Calculated properties

| Compound | System | Method | Remark | Result |
|---|---|---|---|---|
| amorphous Al2O3 with 7.2 OH per nm² | butanoic acid adsorbed, 1.11 nm² cell | transition-state theory on optB88-vdW//r2SCAN+rVV10 | not checked against measurements; one patch of a glass that a learned potential made; the slab has a lower form | Arrhenius E_des for intact molecular desorption at 250 °C 1.50 eV; log10 of the molecular desorption rate constant in s⁻¹ at 150 °C 0.9; log10 of the molecular desorption rate constant in s⁻¹ at 250 °C 4.3; log10 of the molecular desorption rate constant in s⁻¹ at 350 °C 6.7; log10 of the molecular desorption rate constant in s⁻¹ at 450 °C 8.3 |
| pristine Ru(0001) | pentakis(dimethylamido)tantalum adsorbed on a full inhibitor layer of acetylacetone (enol) (bound by Hacac → C5H7O2* + ½ H2; 2.5 per nm²), less one molecule per cell,, 1.57 nm² cell | transition-state theory on rev-vdW-DF2//r2SCAN+rVV10 | not checked against measurements; with estimated vibrations | Arrhenius E_des for intact molecular desorption at 250 °C 0.82 eV; log10 of the molecular desorption rate constant in s⁻¹ at 150 °C 9.8; log10 of the molecular desorption rate constant in s⁻¹ at 250 °C 11.7; log10 of the molecular desorption rate constant in s⁻¹ at 350 °C 13.0 |
| clean TiN(100) surface | dicarbonyl(methylcyclopentadienyl)(nitrosyl)molybdenum adsorbed on a full inhibitor layer of bis(dimethylamino)dimethylsilane (bound by SiMe2(NMe2)2 → SiC4H12N* + C2H6N*; 1.1 per nm²), less one molecule per cell,, 1.78 nm² cell | transition-state theory on r2SCAN+rVV10 | not checked against measurements; its electronic state is in doubt; with estimated vibrations | Arrhenius E_des for intact molecular desorption at 250 °C 3.10 eV; log10(ν_des / s⁻¹) for desorption of the intact molecule at 250 °C 20.5; log10 of the molecular desorption rate constant in s⁻¹ at 150 °C -16.4; log10 of the molecular desorption rate constant in s⁻¹ at 250 °C -9.3; log10 of the molecular desorption rate constant in s⁻¹ at 350 °C -4.6 |
| pristine W(110) | MoF6 adsorbed on a full inhibitor layer of trimethoxy(propyl)silane (bound by Si(nPr)(OMe)3 → SiC5H13O2* + CH2O* + ½ H2; 2.0 per nm²), 1.48 nm² cell | transition-state theory on optB88-vdW//r2SCAN+rVV10 | not checked against measurements; the adsorbed precursor is ionized, so this holds only at about one per cell; with estimated vibrations | Arrhenius E_des for intact molecular desorption at 400 °C 2.07 eV; log10 of the molecular desorption rate constant in s⁻¹ at 250 °C -4.6; log10 of the molecular desorption rate constant in s⁻¹ at 400 °C -0.2; log10 of the molecular desorption rate constant in s⁻¹ at 550 °C 2.6 |
| methylated amorphous SiO2 with 2.8 Si-CH3/nm² and 1.4 OH/nm² (model of SiOCH) | SiHCl3 adsorbed, 1.45 nm² cell | transition-state theory on optB88-vdW//r2SCAN+rVV10 | not checked against measurements; one patch of a glass that a learned potential made; the slab may have a lower form | Arrhenius E_des for intact molecular desorption at 250 °C 0.54 eV; log10 of the molecular desorption rate constant in s⁻¹ at 150 °C 9.5; log10 of the molecular desorption rate constant in s⁻¹ at 250 °C 10.7; log10 of the molecular desorption rate constant in s⁻¹ at 350 °C 11.6; log10 of the molecular desorption rate constant in s⁻¹ at 450 °C 12.1 |
| a-Si3N4 (4.3 NH2/nm², 4.3 NH/nm²) after the reaction N-H* + MoCl5 → N-MoCl4* + HCl | H2 adsorbed, 1.16 nm² cell | transition-state theory on optB88-vdW//r2SCAN+rVV10 | not checked against measurements; one patch of a glass that a learned potential made; the precursor's own reaction is doubtful; the slab has a lower form | Arrhenius E_des for intact molecular desorption at 250 °C 0.02 eV; log10 of the molecular desorption rate constant in s⁻¹ at 150 °C 12.3; log10 of the molecular desorption rate constant in s⁻¹ at 250 °C 12.4; log10 of the molecular desorption rate constant in s⁻¹ at 350 °C 12.4; log10 of the molecular desorption rate constant in s⁻¹ at 450 °C 12.4 |
| amorphous HfO2 with 6.7 OH per nm² | (cyclopentadienyl)tris(dimethylamido)hafnium adsorbed on a full inhibitor layer of butyl(dimethylamino)dimethylsilane (bound by SiMe2(nBu)(NMe2) + H* → SiC6H15* + C2H7N; 2.5 per nm²), less one molecule per cell,, 1.19 nm² cell | transition-state theory on rev-vdW-DF2//r2SCAN+rVV10 | not checked against measurements; one patch of a glass that a learned potential made; with estimated vibrations | Arrhenius E_des for intact molecular desorption at 250 °C 0.73 eV; log10 of the molecular desorption rate constant in s⁻¹ at 150 °C 10.3; log10 of the molecular desorption rate constant in s⁻¹ at 250 °C 12.0 |
| pristine Mo(110) | tetrakis(dimethylamido)hafnium adsorbed on a full inhibitor layer of 3-hexyne (bound by hexyne → C6H9* + ½ H2; 3.3 per nm²), 1.54 nm² cell | transition-state theory on r2SCAN+rVV10 | not checked against measurements; with estimated vibrations | Arrhenius E_des for intact molecular desorption at 250 °C 0.65 eV; log10(ν_des / s⁻¹) for desorption of the intact molecule at 250 °C 19.1; log10 of the molecular desorption rate constant in s⁻¹ at 150 °C 11.3; log10 of the molecular desorption rate constant in s⁻¹ at 250 °C 12.8 |
| OH-terminated a-WO3 (4.1 OH/nm²) as a model for tungsten native oxide | butylphosphonic acid adsorbed, 1.46 nm² cell | transition-state theory on rev-vdW-DF2//r2SCAN+rVV10 | not checked against measurements; one patch of a glass that a learned potential made | Arrhenius E_des for intact molecular desorption at 250 °C 1.57 eV; log10 of the molecular desorption rate constant in s⁻¹ at 150 °C 1.2; log10 of the molecular desorption rate constant in s⁻¹ at 250 °C 4.8; log10 of the molecular desorption rate constant in s⁻¹ at 350 °C 7.2; log10 of the molecular desorption rate constant in s⁻¹ at 450 °C 8.9 |
| pristine Pt(111) | MoCl5 adsorbed on a full inhibitor layer of bis(dimethylamino)dimethylsilane (bound by SiMe2(NMe2)2 → SiC6H17N2* + ½ H2; 1.2 per nm²), 1.67 nm² cell | transition-state theory on optB88-vdW//r2SCAN+rVV10 | not checked against measurements; its electronic state is in doubt; with estimated vibrations | Arrhenius E_des for intact molecular desorption at 400 °C 2.98 eV; log10 of the molecular desorption rate constant in s⁻¹ at 250 °C -10.6; log10 of the molecular desorption rate constant in s⁻¹ at 400 °C -4.2; log10 of the molecular desorption rate constant in s⁻¹ at 550 °C -0.1 |
| hydroxylated m-ZrO2(-111), bridging OH coverage 4.5 nm⁻² | tricarbonyl(1,3-cyclohexadiene)ruthenium adsorbed, 1.33 nm² cell | transition-state theory on HSE06-D3(BJ)//r2SCAN+rVV10 | not checked against measurements | Arrhenius E_des for intact molecular desorption at 250 °C 0.89 eV; log10 of the molecular desorption rate constant in s⁻¹ at 150 °C 7.7; log10 of the molecular desorption rate constant in s⁻¹ at 250 °C 9.7; log10 of the molecular desorption rate constant in s⁻¹ at 350 °C 11.1; log10 of the molecular desorption rate constant in s⁻¹ at 450 °C 12.0 |
| bare Cu(111) | bis(dimethylamino)dimethylsilane adsorbed, 0.88 nm² cell | transition-state theory on optB88-vdW//r2SCAN+rVV10 | not checked against measurements | Arrhenius E_des for intact molecular desorption at 250 °C 0.85 eV; log10 of the molecular desorption rate constant in s⁻¹ at 150 °C 9.5; log10 of the molecular desorption rate constant in s⁻¹ at 250 °C 11.5; log10 of the molecular desorption rate constant in s⁻¹ at 350 °C 12.8 |
| Cu2O(100) with 5.6 bridging OH per nm² (a model of copper's native oxide) | MoCl5 adsorbed on a full inhibitor layer of butanethiol (bound by BuSH + OH* → C4H9S* + H2O; 5.6 per nm²), less one molecule per cell,, 1.43 nm² cell | transition-state theory on optB88-vdW//r2SCAN+rVV10 | not checked against measurements; with estimated vibrations | Arrhenius E_des for intact molecular desorption at 400 °C 1.16 eV; log10 of the molecular desorption rate constant in s⁻¹ at 250 °C 6.9; log10 of the molecular desorption rate constant in s⁻¹ at 400 °C 9.5; log10 of the molecular desorption rate constant in s⁻¹ at 550 °C 11.0 |